Simulation summary

With HSE06 hybrid DFT, we obtain for Ba3GeS5 (I4/mcm) a calculated direct band gap of 2.74 eV and a calculated band gap with SOC of 2.74 eV. Experiment gives Ba3GeS5 (orthorhombic, Pnma) a band gap of 3.0 eV (single crystal). With HSE06 hybrid DFT, we obtain for Cu2AgTlF8 (#97) a calculated direct band gap of 2.34 eV and a calculated band gap with SOC of 2.22 eV. Calculations on C26H26Br2N4O2 (#2) with r²SCAN+rVV10 yield a calculated direct band gap of 1.28 eV. With HSE06 hybrid DFT, we obtain for BaNaClF2 (#99) a calculated direct band gap of 7.01 eV and a calculated band gap with SOC of 6.94 eV. With HSE06 hybrid DFT, we obtain for HfDy2S5 (#62) (remark: 4f levels left out) a calculated direct band gap of 2.00 eV, a calculated band gap with SOC of 1.96 eV and a calculated lowest direct energy gap with spin–orbit effects of 1.96 eV. With r²SCAN+rVV10, we obtain for Sc2Te5O13 (#2) a calculated direct band gap of 3.41 eV and a calculated band gap with SOC of 3.20 eV. Calculations on LiFe3O4 (P-1) with HSE06 hybrid DFT yield a calculated direct band gap of 1.40 eV. Calculations on RhScZnO4 (#74) with HSE06 hybrid DFT yield a calculated direct band gap of 2.64 eV and a calculated band gap with SOC of 2.65 eV.